Formula & Symmetry & Theory & Remark & Result \\
\hline
SrLa2Au3Si3 & P-6m2 & GGA-PBE & - & total magnetic moment per atom 0.00 μ_B/atom \\
BP, doped with 10^18.95 cm⁻³ Be, grown at 1100 °C with anion share 0.24 & - & r2SCAN & in holes, at the solubility limit & log₁₀ of the upper limit on doping in cm⁻³ 19.48 \\